Computed values

We ran optB88-vdW//r²SCAN+rVV10 on the reaction Ru(dmpd)2 → C14H21Ru* + H* (by C-H scission; Ru(dmpd)2 = bis(2,4-dimethylpentadienyl)ruthenium) on bare W(110) (1.13 nm² cell) (remark: r2SCAN+rVV10 missed its lab check on barriers; crowded by its periodic images) and found that its transition-state energy (relative to the separated reactants) is -3.65 eV.
We ran HSE06-D3(BJ)//r²SCAN+rVV10 on the reaction O-H* + HfCp2Me2 → O-Hf(C5H5)Me2* + CpH (HfCp2Me2 = bis(cyclopentadienyl)dimethylhafnium) at a full inhibitor layer of aniline (bound by aniline + OH* → C6H6N* + H2O; 4.2 per nm²), less one molecule per cell, on amorphous HfO2 with 6.7 OH per nm² (1.19 nm² cell) (remark: not checked against measurements; a surface atom is drawn up, over an unknown barrier; an unconfirmed saddle; one patch of a glass that a learned potential made) and found that its transition-state energy (relative to the separated reactants) is 1.97 eV, its activation barrier (from the adsorbed state) is 2.82 eV and its shift of the transition-state energy by the inhibitor (inhibited less uninhibited surface, each at its best site) is 2.11 eV.